{"compound": "beta-LiAl", "space_group": "Fd-3m", "method": "r²SCAN", "degree of current spin polarization (negative when minority-spin dominated) [%]": 0.00, "minimum plasma frequency over all directions [eV]": 2.64, "highest Drude plasma frequency along any direction [eV]": 2.64, "resistivity–mean free path product [10⁻¹⁶ Ω m²]": 41.5, "best-axis ρλ product [10⁻¹⁶ Ω m²]": 41.5, "resistivity–mean free path product along the least favorable axis [10⁻¹⁶ Ω m²]": 41.5}
{"compound": "AgAuZn2", "space_group": "Fm-3m", "method": "r²SCAN", "degree of current spin polarization (negative when minority-spin dominated) [%]": 0.00, "minimum plasma frequency over all directions [eV]": 9.28, "highest Drude plasma frequency along any direction [eV]": 9.28, "resistivity–mean free path product [10⁻¹⁶ Ω m²]": 8.5, "best-axis ρλ product [10⁻¹⁶ Ω m²]": 8.5, "resistivity–mean free path product along the least favorable axis [10⁻¹⁶ Ω m²]": 8.5}
{"compound": "cubic zirconium tantalum nitride (Zr₃Ta₃N)", "space_group": "Fd3̄m", "method": "r²SCAN", "degree of current spin polarization (negative when minority-spin dominated) [%]": 0.00, "minimum plasma frequency over all directions [eV]": 2.14, "highest Drude plasma frequency along any direction [eV]": 2.14, "resistivity–mean free path product [10⁻¹⁶ Ω m²]": 21.8, "best-axis ρλ product [10⁻¹⁶ Ω m²]": 21.8, "resistivity–mean free path product along the least favorable axis [10⁻¹⁶ Ω m²]": 21.8}
{"compound": "orthorhombic Y₅Sb₄Te", "space_group": "Immm", "method": "r2SCAN+rVV10", "degree of current spin polarization (negative when minority-spin dominated) [%]": 0.00, "r.m.s. velocity on the Fermi surface [10⁵ m/s]": 7.19, "minimum plasma frequency over all directions [eV]": 2.84, "resistivity–mean free path product [10⁻¹⁶ Ω m²]": 38.4, "best-axis ρλ product [10⁻¹⁶ Ω m²]": 32.3, "resistivity–mean free path product along the least favorable axis [10⁻¹⁶ Ω m²]": 45.5}
{"compound": "tetragonal cesium barium bismuth oxide (CsBa₂Bi₂O₇)", "space_group": "I4/mmm", "method": "r²SCAN", "degree of current spin polarization (negative when minority-spin dominated) [%]": 0.00, "minimum plasma frequency over all directions [eV]": 0.41, "highest Drude plasma frequency along any direction [eV]": 2.65, "resistivity–mean free path product [10⁻¹⁶ Ω m²]": 64.4, "best-axis ρλ product [10⁻¹⁶ Ω m²]": 44.8, "resistivity–mean free path product along the least favorable axis [10⁻¹⁶ Ω m²]": 532.3}
{"compound": "Ti₂InN MAX phase", "method": "r²SCAN", "degree of current spin polarization (negative when minority-spin dominated) [%]": 0.00, "minimum plasma frequency over all directions [eV]": 3.22, "highest Drude plasma frequency along any direction [eV]": 3.39, "resistivity–mean free path product [10⁻¹⁶ Ω m²]": 17.2, "best-axis ρλ product [10⁻¹⁶ Ω m²]": 15.2, "resistivity–mean free path product along the least favorable axis [10⁻¹⁶ Ω m²]": 18.4}
{"compound": "B2 YRh", "space_group": "Pm-3m", "method": "r2SCAN+rVV10", "degree of current spin polarization (negative when minority-spin dominated) [%]": 0.00, "r.m.s. velocity on the Fermi surface [10⁵ m/s]": 5.89, "minimum plasma frequency over all directions [eV]": 4.55, "resistivity–mean free path product [10⁻¹⁶ Ω m²]": 14.9, "best-axis ρλ product [10⁻¹⁶ Ω m²]": 14.9, "resistivity–mean free path product along the least favorable axis [10⁻¹⁶ Ω m²]": 14.9}
{"compound": "Li3AuTl2", "space_group": "P4/mmm", "method": "r²SCAN", "degree of current spin polarization (negative when minority-spin dominated) [%]": 0.00, "minimum plasma frequency over all directions [eV]": 6.84, "highest Drude plasma frequency along any direction [eV]": 7.67, "resistivity–mean free path product [10⁻¹⁶ Ω m²]": 11.0, "best-axis ρλ product [10⁻¹⁶ Ω m²]": 10.5, "resistivity–mean free path product along the least favorable axis [10⁻¹⁶ Ω m²]": 12.4}